First-principles data

* ScAlBN3 (P3m1): PET-OMAD-S (machine-learned potential) lowest q = 0 optical phonon frequency ν_opt (minus sign if imaginary) 40.66 cm⁻¹
* CaCdCl₄, 2D slab, uniaxial strain ε_yy = -3%, y in-plane and ⊥ shortest lattice vector: GGA-PBE lowest q = 0 optical phonon frequency ν_opt (minus sign if imaginary) 52.71 cm⁻¹
* NbTe₄ (P4/mcc, #124): GGA-PBEsol lowest q = 0 optical phonon frequency ν_opt (minus sign if imaginary) 37.04 cm⁻¹
* auricupride (AuCu₃), +3% axial strain in the [001] direction: GGA-PBEsol lowest q = 0 optical phonon frequency ν_opt (minus sign if imaginary) 114.2 cm⁻¹
* Cs₃BrI₂ (I4/mmm, #139), biaxial ε_∥ = -0.75%, (001) plane: GGA-PBEsol lowest q = 0 optical phonon frequency ν_opt (minus sign if imaginary) 15.88 cm⁻¹, mean electronic dielectric constant ε_∞ 2.825
* ordered Sc₀.₇₅Ga₀.₂₅N (C2/m, #12), lattice fixed to that of Sc₃InN₄: GGA-PBEsol lowest q = 0 optical phonon frequency ν_opt (minus sign if imaginary) 76.93 cm⁻¹
* alpha-quartz GeO₂: rigid-ion Morse (force field) lowest q = 0 optical phonon frequency ν_opt (minus sign if imaginary) 102.7 cm⁻¹
* ZrCrN₂ (P3̄m1, #164): GGA-PBE (remark: not the ground state) lowest q = 0 optical phonon frequency ν_opt (minus sign if imaginary) 163.3 cm⁻¹
* ordered Sn₀.₅Ge₀.₅O₂ (Cmmm, #65): SevenNet-l3i5 (machine-learned potential) lowest q = 0 optical phonon frequency ν_opt (minus sign if imaginary) 122.2 cm⁻¹
* ordered Mo₀.₅W₀.₅O₃ (P4/mmm, #123), biaxial ε_∥ = +0.5%, (001) plane: r²SCAN lowest q = 0 optical phonon frequency ν_opt (minus sign if imaginary) -419.7 cm⁻¹
* Rb₂Mg₂SbBi (P4mm, #99), +1% axial strain in the [001] direction: GGA-PBE lowest q = 0 optical phonon frequency ν_opt (minus sign if imaginary) 54.93 cm⁻¹
* Ga₃AlP₂Sb₂ (Amm2, #38): GGA-PBE lowest q = 0 optical phonon frequency ν_opt (minus sign if imaginary) 45.55 cm⁻¹